## half-Heusler MgPtSb in F4̄3m
PBEsol results
remark: doubtful: it includes the strain energy of another functional's geometry
ΔHf: -0.63 eV atom⁻¹

## WMoS4 in Pmmn
r2SCAN+D3(BJ) results
ΔHf: -1.02 eV atom⁻¹

## PdPtF6 in R-3
PBEsol results
remark: doubtful: it includes the strain energy of another functional's geometry
ΔHf: -1.22 eV atom⁻¹

## delta-Ni₂Al₃ in P3̄m1
PBEsol results
remark: doubtful: it includes the strain energy of another functional's geometry
ΔHf: -0.62 eV atom⁻¹
experiment: formation enthalpy = -282.6 kJ/mol, or -0.5858 eV/atom (δ)

## monoclinic ordered WSe₀.₂₅Te₁.₇₅ in Cm
r2SCAN+rVV10 results
remark: doubtful: it includes the strain energy of another functional's geometry
ΔHf: -0.12 eV atom⁻¹

## monoclinic BiSbTe₃ in Cm, free-standing 2D crystal, 1-layer
PBE+D3(BJ) results
ΔHf: 0.09 eV atom⁻¹

## hexagonal Cs₃K₃ZnSe₄ in P6₃mc
PET-OMat-S (machine-learned potential) results
ΔHf: -1.06 eV atom⁻¹

## TaWSi4 in Cmmm
SevenNet-0 (machine-learned potential) results
ΔHf: -0.38 eV atom⁻¹

## orthorhombic ordered In₀.₇₅Al₀.₂₅Sb₀.₇₅P₀.₂₅ in Pmm2
PBE results
ΔHf: -0.14 eV atom⁻¹

## orthorhombic CoNiGeSi in Pmn2₁
AM05 results
remark: doubtful: it includes the strain energy of another functional's geometry
ΔHf: -0.45 eV atom⁻¹

## monoclinic Ta₄Nb₂AsPC₄ in Cm
PBEsol results
ΔHf: -0.20 eV atom⁻¹

## Si2CGe in Pmn21
LDA results
ΔHf: 0.16 eV atom⁻¹

## α-tantalum hemicarbide
LDA results
remark: doubtful: it includes the strain energy of another functional's geometry
ΔHf: -0.68 eV atom⁻¹
experiment: formation enthalpy = -197.5 kJ/mol (298 K)

## LaMg2In9 in P-3m1
PBE results
ΔHf: -0.15 eV atom⁻¹

## rhombohedral Hg₂PBr in R3m
PET-OMat-S (machine-learned potential) results
ΔHf: -0.14 eV atom⁻¹

## ordered In₀.₁₂₅Ga₀.₈₇₅Se, free-standing 2D crystal
PBEsol results
ΔHf: -0.54 eV atom⁻¹

## monoclinic PdTaNbSe₆ in Cm
rev-vdW-DF2 results
remark: doubtful: it includes the strain energy of another functional's geometry
ΔHf: -0.69 eV atom⁻¹

## rock-salt europium(II) oxide
PBEsol results
ΔHf: -2.94 eV atom⁻¹
experiment: formation enthalpy = -589.9 kJ/mol (cubic, 298 K)

## cuprostibite (dicopper antimonide)
PBE results
ΔHf: 0.01 eV atom⁻¹
experiment: formation enthalpy = -12.6 kJ/mol (γ)

## tetragonal Y₂ScInF₁₂ in I4̄2m
LDA results
remark: doubtful: it includes the strain energy of another functional's geometry
ΔHf: -3.78 eV atom⁻¹

## tetragonal Ga₃AsSb₂ in I4̄m2
AM05 results
remark: doubtful: it includes the strain energy of another functional's geometry
ΔHf: -0.17 eV atom⁻¹

## cristobalite-type germanium oxide in P4₁2₁2
revPBE results
remark: doubtful: it includes the strain energy of another functional's geometry
ΔHf: -1.26 eV atom⁻¹
experiment: GeO2 (phase not stated): formation enthalpy = -580 kJ/mol (298 K)

## orthorhombic ordered Ge₀.₃Si₀.₇ in Imm2
PBEsol results
ΔHf: 0.02 eV atom⁻¹

## orthorhombic CoNi₂Cu in Pmm2
SevenNet-0 (machine-learned potential) results
ΔHf: 0.07 eV atom⁻¹

## monoclinic ordered InAl₀.₅Ga₀.₅O₃ in Cm
r2SCAN results
remark: doubtful: it includes the strain energy of another functional's geometry
ΔHf: -2.28 eV atom⁻¹

## monoclinic AuCo₃Sn₄ in P2/m
r2SCAN results
remark: doubtful: it includes the strain energy of another functional's geometry
ΔHf: 0.04 eV atom⁻¹

## monoclinic Ge₂Sb₂Te₅ (GST-225) in Cm
r2SCAN results
ΔHf: -0.05 eV atom⁻¹
experiment: Ge2Sb2Te5 (layered tetradymite-like, P-3m1): formation enthalpy = -96.16 kJ/mol (298 K, silver-saturated, extrapolated from 455-505 K, EMF of galvanic cells)

## CsRbTeSe4 in Cm
PBEsol results
ΔHf: -0.63 eV atom⁻¹

## β-FeP4 in C2/c
PET-OMat-S (machine-learned potential) results
ΔHf: -0.41 eV atom⁻¹

## orthorhombic Si₈CGe₇ in Amm2
RPBE results
ΔHf: 0.14 eV atom⁻¹

## TiMoW2Ge8 in Pm
PBE+rVV10L results
remark: doubtful: it includes the strain energy of another functional's geometry
ΔHf: -0.13 eV atom⁻¹

## monoclinic Sc₂AlIn₂GaN₆ in C2
SevenNet-l3i5 (machine-learned potential) results
ΔHf: -0.71 eV atom⁻¹